K₂Cu₃FeF₁₂ (P1)
functional: r2SCAN+U
mean Bader charge on potassium atoms: 0.93 e
mean Bader charge on copper atoms: 1.57 e
mean Bader charge on iron atoms: 2.15 e
mean Bader charge on fluorine atoms: -0.73 e

Sc3Zr3CuTe2 (P-62m)
functional: DFT-r2SCAN
mean Bader charge on scandium atoms: 1.30 e
mean Bader charge on zirconium atoms: 0.62 e
mean Bader charge on copper atoms: -2.22 e
mean Bader charge on tellurium atoms: -1.77 e